[HSE06 on r²SCAN geometries] amorphous In-Zn oxide (In:Zn = 2:1), In atom (bonded to 6 O; 2.26 Å from the defect) at an O vacancy holding one H (charge +1; as H on metal; the missing O was bonded to 3 In and 1 Zn; nearest metals Zn at 2.2 Å, In at 2.2 Å, In at 2.3 Å, In at 2.3 Å and Zn at 3.4 Å) (remark: such values missed their lab check, which had only other elements; a learned potential made the glass): nuclear quadrupole interaction constant C_Q(¹¹⁵In) = 273 MHz
[LAK on r²SCAN geometries] amorphous In-Ga-O with In:Ga = 3:1, In atom (bonded to 6 O; 3.04 Å from the defect) at an O vacancy holding two H (charge +2; as one H on metal and a hydroxyl; the missing O was bonded to 1 In and 2 Ga; nearest metals Ga at 1.7 Å, Ga at 2.2 Å, In at 2.4 Å, In at 3.2 Å and Ga at 3.4 Å) (remark: such values missed their lab check, which had only other elements; a learned potential made the glass; includes a lasting rearrangement of the glass): nuclear quadrupole interaction constant C_Q(¹¹⁵In) = -209 MHz
[r²SCAN with semicore states] amorphous phase of In-Ga-Zn-O with 4:2:3 cation stoichiometry, In atom (bonded to 6 O at 2.08 to 2.39 Å), defect-free quenched configuration #3 (remark: such values missed their lab check, which had only other elements; a learned potential made the glass): nuclear quadrupole interaction constant C_Q(¹¹⁵In) = -334 MHz
[HSE06 on r²SCAN geometries] amorphous In-Zn-O with In:Zn = 1:5, In atom (bonded to 4 O; to 5 O without the defect; 2.13 Å from the defect) at an O vacancy (charge +2; the missing O was bonded to 3 In; nearest metals In at 2.1 Å, In at 2.3 Å, In at 2.9 Å, Zn at 2.9 Å and Zn at 3.1 Å) (remark: such values missed their lab check, which had only other elements; a learned potential made the glass; includes a lasting rearrangement of the glass): nuclear quadrupole interaction constant C_Q(¹¹⁵In) = -296 MHz
[DFT-r2SCAN] amorphous phase of In-Ga-Zn-O with 2:1:1 cation stoichiometry, In atom (bonded to 5 O at 2.03 to 2.34 Å), defect-free quenched configuration #6 (remark: such values missed their lab check, which had only other elements; a learned potential made the glass): nuclear quadrupole interaction constant C_Q(¹¹⁵In) = -339 MHz, electric-field-gradient (EFG) asymmetry η = 0.33
[HSE06 on r²SCAN geometries] amorphous In-Ga-Zn oxide (In:Ga:Zn = 4:1:1), In atom (bonded to 5 O; 3.65 Å from the defect) at interstitial H (charge +1; as a hydroxyl; nearest metals In at 2.7 Å, In at 2.7 Å, In at 2.8 Å, In at 3.0 Å and In at 3.1 Å) (remark: such values missed their lab check, which had only other elements; a learned potential made the glass; the structure isn't a minimum in HSE06; includes a lasting rearrangement of the glass): nuclear quadrupole interaction constant C_Q(¹¹⁵In) = 221 MHz
[LAK on r²SCAN geometries] amorphous phase of In-Ga-Zn-O with 10:1:1 cation stoichiometry, In atom (bonded to 5 O; 3.59 Å from the defect) at an O vacancy (charge +2; the missing O was bonded to 2 In and 1 Ga; nearest metals In at 2.0 Å, In at 2.2 Å, Ga at 2.3 Å, In at 3.6 Å and Zn at 3.8 Å) (remark: such values missed their lab check, which had only other elements; a learned potential made the glass; includes a lasting rearrangement of the glass): nuclear quadrupole interaction constant C_Q(¹¹⁵In) = -119 MHz
[HSE06 on r²SCAN geometries] amorphous In-Ga-Zn oxide (In:Ga:Zn = 3:1:1), In atom (bonded to 5 O; 3.71 Å from the defect) at an O vacancy holding one H (charge -1; as H on metal; the missing O was bonded to 2 In and 1 Zn; nearest metals Ga at 1.1 Å, Zn at 1.8 Å, Zn at 2.0 Å, In at 3.3 Å and Zn at 3.4 Å) (remark: such values missed their lab check, which had only other elements; a learned potential made the glass; it may ionize in a larger cell; metals trap two of the electrons, and in HSE06 such forms are almost never as stable as charge +1): nuclear quadrupole interaction constant C_Q(¹¹⁵In) = -360 MHz
[r²SCAN with semicore states] amorphous In-Zn-O with In:Zn = 1:1, In atom (bonded to 6 O at 2.06 to 2.34 Å), defect-free quenched configuration #3 (remark: such values missed their lab check, which had only other elements; a learned potential made the glass): nuclear quadrupole interaction constant C_Q(¹¹⁵In) = -271 MHz
[DFT-r2SCAN] amorphous In-Ga-O with In:Ga = 1:1, In atom (bonded to 6 O; 3.98 Å from the defect) at an O vacancy (charge +2; the missing O was bonded to 2 In and 1 Ga; nearest metals In at 2.1 Å, Ga at 2.5 Å, In at 2.6 Å, In at 3.2 Å and In at 3.3 Å) (remark: such values missed their lab check, which had only other elements; a learned potential made the glass; includes a lasting rearrangement of the glass): nuclear quadrupole interaction constant C_Q(¹¹⁵In) = 110 MHz, electric-field-gradient (EFG) asymmetry η = 0.87
[LAK on r²SCAN geometries] amorphous phase of In-Ga-Zn-O with 3:1:2 cation stoichiometry, In atom (bonded to 5 O; 3.52 Å from the defect) at interstitial H (charge +1; as a hydroxyl; nearest metals In at 2.6 Å, In at 2.6 Å, In at 2.7 Å, Ga at 2.8 Å and Ga at 2.9 Å) (remark: such values missed their lab check, which had only other elements; a learned potential made the glass): nuclear quadrupole interaction constant C_Q(¹¹⁵In) = 337 MHz
[HSE06 on r²SCAN geometries] amorphous phase of In-Ga-Zn-O with 2:2:1 cation stoichiometry, In atom (bonded to 6 O; 2.81 Å from the defect) at interstitial H (charge +1; as a hydroxyl; nearest metals Ga at 2.5 Å, Zn at 2.6 Å, In at 2.8 Å, In at 2.8 Å and In at 3.0 Å) (remark: such values missed their lab check, which had only other elements; a learned potential made the glass): nuclear quadrupole interaction constant C_Q(¹¹⁵In) = -285 MHz
[HSE06 on r²SCAN geometries] In2O3 (amorphous), In atom (bonded to 6 O; 3.47 Å from the defect) at interstitial H (charge +1; as a hydroxyl; nearest metals In at 2.7 Å, In at 2.7 Å, In at 2.8 Å, In at 3.1 Å and In at 3.3 Å) (remark: such values missed their lab check, which had only other elements; a learned potential made the glass; includes a lasting rearrangement of the glass): nuclear quadrupole interaction constant C_Q(¹¹⁵In) = -333 MHz
[DFT-r2SCAN] amorphous phase of InGaZnO4 (3 K/ps quench), In atom (bonded to 5 O; 2.83 Å from the defect) at an O vacancy holding one H (charge -1; as H on metal; the missing O was bonded to 2 Ga and 2 Zn; nearest metals Zn at 1.3 Å, Zn at 1.6 Å, Ga at 2.3 Å, In at 2.8 Å and Ga at 3.2 Å) (remark: such values missed their lab check, which had only other elements; a learned potential made the glass; it may ionize in a larger cell; metals trap two of the electrons, and in HSE06 such forms are almost never as stable as charge +1; the sign means little, as η is near 1): nuclear quadrupole interaction constant C_Q(¹¹⁵In) = -143 MHz, electric-field-gradient (EFG) asymmetry η = 0.99
[LAK on r²SCAN geometries] amorphous In-Ga-Zn oxide (In:Ga:Zn = 1:1:2), In atom (bonded to 5 O at 2.05 to 2.26 Å), defect-free, quenched sample 2 (remark: such values missed their lab check, which had only other elements; a learned potential made the glass): nuclear quadrupole interaction constant C_Q(¹¹⁵In) = 120 MHz
[HSE06 on r²SCAN geometries] amorphous In-Ga-Zn oxide (In:Ga:Zn = 2:1:3), In atom (bonded to 6 O; 2.67 Å from the defect) at interstitial H (charge +1; as a hydroxyl; nearest metals Zn at 2.5 Å, In at 2.7 Å, In at 2.7 Å, In at 2.7 Å and Zn at 2.9 Å) (remark: such values missed their lab check, which had only other elements; a learned potential made the glass; includes a lasting rearrangement of the glass): nuclear quadrupole interaction constant C_Q(¹¹⁵In) = -399 MHz